Simulation summary

With r2SCAN, we obtain for tetragonal mercury indium aluminum telluride HgInAlTe4 (I-4) a lowest optical phonon at the zone centre (negative if imaginary) of 39.77 cm⁻¹.
Calculations on HfAg (P21/m) with MACE-MPA-0 (machine-learned potential) yield a volume of 20.1 Å³ per atom.
With r2SCAN+D3(BJ), we obtain for monoclinic V2Mg2IBr7 (Cm) (remark: not the ground state; doubtful) a mean electron mass of 2.66 electron masses.
With HSE06, we obtain for tetragonal intermetallic MgLaSn (I4/mmm) a lowest optical phonon at the zone centre (negative if imaginary) of 65.05 cm⁻¹.
With PBEsol, we obtain for tetragonal intermetallic VAu3 (I4/mmm) (remark: not the ground state) an energy of formation of 0.03 eV per atom.
Calculations on rhombohedral copper metasilicate (R-3) with r2SCAN yield a lowest optical phonon at the zone centre (negative if imaginary) of -736.2 cm⁻¹.
With HSE06, we obtain for W5Cr (P4/mmm) a density of states within about 0.2 eV of the Fermi level of 0.345 states/eV per atom, a shear modulus (Hill average) of 164.6 GPa, a Young's modulus (Hill average) of 421.9 GPa, an elastic constant C11 of 573.3 GPa, an elastic constant C12 of 188.5 GPa and an elastic constant C13 of 198.1 GPa.
Calculations on HCdOF (Pnma) with AM05 yield a computed smallest direct gap of 1.873 eV.
With PBEsol, we obtain for orthorhombic aluminum tin oxide Al2SnO5 (Cmcm) a mean electron mass of 0.37 electron masses.
With HISS+SOC, we obtain for Ba2SrIn (P4/mmm) a lowest optical phonon at the zone centre (negative if imaginary) of 48.59 cm⁻¹.
With HSE06, we obtain for Mg2Sc2Cu (I4/mmm) a density of states within about 0.4 eV of the Fermi level of 0.536 states/eV per atom.
With r2SCAN, we obtain for Mg2Cd4SeSTe4 (Cm) a hole mass (harmonic mean over directions) of 0.291 m_e, a highest zone-centre vibration of the computed cell of 265.8 cm⁻¹ and an energy of mixing from MgCd2STe2 and MgCd2SeTe2 in the P3m1 structure of -0.732 meV/atom.